Calculated properties

compound & symmetry & functional & result & experimental value \\
\hline
TiReS2Se2 & P3m1 & PBE+D3(BJ) & volume 18.9 Å³ per atom & - \\
wurtzite MgSe & P6$_3$mc & HSE06 & calculated smallest direct gap 3.531 eV & MgSe (zinc blende, F-43m): band gap = 4.05 eV (300 K) \\
Zn$_2$InN & Cmcm & PBEsol & calculated band gap 0.00 eV & - \\
Sn4PtS10 & P-3m1 & rev-vdW-DF2 & volume 22.0 Å³ per atom & - \\
In$_2$GaAlN$_4$ & Cm & HSE06 & calculated band gap 1.83 eV & - \\
MnFe2Ni9 & P4/mmm & PET-OMat-S (machine-learned potential) & shear modulus (Hill average) 93.89 GPa; Young's modulus (Hill average) 237.4 GPa; elastic constant C11 241.7 GPa; elastic constant C12 129.6 GPa; elastic constant C13 131.4 GPa; elastic constant C33 241.8 GPa & - \\
ZrSi$_7$C$_8$ & P3m1 & GFN1-xTB (tight binding) & calculated smallest direct gap 1.058 eV & - \\
PbTiN$_2$ & P3m1 & PBE+D3(BJ) & calculated band gap 0.42 eV & - \\